DFT results

crystal, case, functional, remark, result
a-Al2O3 (7.2 OH/nm²), "surface O atom (bonded to H and 2 Al; donating an H bond to O; 3.4 Å below the adsorbate-free surface's top heavy atom) beside intact adsorbed Ta(NMe2)5, adsorbate coverage of 0.45 per nm²", PBEsol ΔSCF on r2SCAN+rVV10 geometries, "its lab check passed, but had no case like this; one small patch, and a learned potential made the glass; the surface is metastable, as it has a lower form; partly dissociated, with a bond stretched by over 18%; at best metastable, as a reacted form is lower; a bond of the surface opens", binding energy Eb of the oxygen 1s level with respect to the vacuum level of the surface without adsorbates (calibrated to one measured line) 536.76 eV; XPS chemical shift of O 1s from the substrate component 0.72 eV
a-InGaZnO4 (6.9 OH/nm²), "O atom (in C6H19N3OTa; bonded to H and Ta) of the adsorbed product of the step O-Ta(NMe2)4* + H2O → O-Ta(NMe2)3(OH)* + HNMe2 (earlier: Ta(NMe2)5 binds at O-H and loses NMe2 as HNMe2), adsorbate coverage of 0.86 per nm²", HSE06 ΔSCF on r2SCAN+rVV10 geometries, "its lab check passed, but had no case like this; one small patch, and a learned potential made the glass; the surface is metastable, as it has a lower form; the product may have lower forms", binding energy Eb of the oxygen 1s level with respect to the vacuum level of the surface without adsorbates (calibrated to one measured line) 536.27 eV; XPS chemical shift of O 1s from the substrate component 1.74 eV
"(0001)-oriented wurtzite-phase ZnO, surface-hydroxylated to 5.6 bridging OH groups/nm²", "surface O atom (bonded to Zn, and to Sn of the adsorbate; 0.7 Å above the adsorbate-free surface's top heavy atom) beside the adsorbed product of the step O-SnMe(NMe2)2* + H2O → O-SnMe(NMe2)(OH)* + HNMe2 (earlier: SnMe(NMe2)3 binds at O-H and loses NMe2 as HNMe2), adsorbate coverage of 0.92 per nm²", r2SCAN ΔSCF on r2SCAN+rVV10 geometries, "its lab check passed, but had no case like this; the slab has an unscreened polarization field; the slab's own field lowers the top's lines by roughly 0.2 eV against the substrate's; the product may have lower forms", binding energy Eb of the oxygen 1s level with respect to the vacuum level of the surface without adsorbates (calibrated to one measured line) 532.08 eV; XPS chemical shift of O 1s from the substrate component -1.20 eV; O 1s initial-state shift vs. the substrate line -1.25 eV
"hydroxylated hexagonal La2O3(0001), with 10.0 OH per nm²", "O atom (in CHO2; bonded to C, and to La of the surface; accepting an H bond from O) of the adsorbed product of the step OH* + HCOOH → O2CH* + H2O, coverage 0.83 per nm²", r2SCAN ΔSCF on r2SCAN+rVV10 geometries, "its lab check passed, but had no case like this; one of several forms of this termination; the surface is metastable, as it has a lower form; the product may have lower forms; a little less sure, as it converged slowly", binding energy Eb of the oxygen 1s level with respect to the vacuum level of the surface without adsorbates (calibrated to one measured line) 535.90 eV